Computed values

We ran HSE06 on Ba₈Pt₃Pd₂ (space group C2/m) and found that its DOS near E_F (about ±0.4 eV) is 0.443 states/eV per atom.
We ran TM on TaWSe₂Te₂ (space group P3m1) and found that its DOS near E_F (about ±0.4 eV) is 0.415 states/eV per atom.
When YNiZn₄ (space group P-6m2) is calculated with BEEF-vdW, the DOS near E_F (about ±0.4 eV) is 0.542 states/eV per atom.
We ran r²SCAN on a Ti_{V} center in VCrB₂ (space group Amm2) (1-in-7 replacement) and found that its DOS near E_F (about ±0.4 eV) is 0.475 states/eV per atom.
We ran HSE06 on a Nb_{Al} center (6-fold site) in Pt₂Al₃ (space group P-3m1) (1-in-18 replacement) and found that its DOS near E_F (about ±0.4 eV) is 0.190 states/eV per atom.
When a v_{Hf}⁰ center (site 1 of 3) in Hf₅CuZn₄ (space group P4/mmm) (cell size N_atoms = 40) is calculated with r2SCAN+SOC, the DOS near E_F (about ±0.4 eV) is 0.762 states/eV per atom.
We ran GGA-PBEsol on La₂Ni₄AlP₃ (space group P-4m2) and found that its DOS near E_F (about ±0.4 eV) is 0.560 states/eV per atom.
When a P_{Sb} center in Ni₉Zn₂Sb (space group P4/mmm) (1-in-4 replacement) is calculated with r²SCAN, the DOS near E_F (about ±0.4 eV) is 0.750 states/eV per atom, the spin polarization near E_F is -46.57 %, the M_tot per cell is 11.99 μ_B and the maximum local spin moment is 0.534 μ_B.
When TaMoRuCo4Rh (space group Amm2) is calculated with HISS+SOC, the DOS near E_F (about ±0.4 eV) is 0.380 states/eV per atom.
We ran r2SCAN+SOC on Ti5Ta5Si6 (space group Amm2) and found that its DOS near E_F (about ±0.4 eV) is 0.663 states/eV per atom.
When Fe₃Ir₁₃ (space group Amm2) is calculated with r²SCAN, the DOS near E_F (about ±0.4 eV) is 0.873 states/eV per atom, the spin polarization near E_F is 2.33 % and the maximum local spin moment is 3.251 μ_B.
We ran vdW-DF-cx on a Va_{N}⁰ center (next to 6 Zr) in Zr₂VCN₂ (space group P3m1) (cell size N_atoms = 24) and found that its DOS near E_F (about ±0.4 eV) is 0.462 states/eV per atom, its spin polarization near E_F is 0.88 %, its M_tot per cell is 0.234 μ_B and its maximum local spin moment is 0.517 μ_B.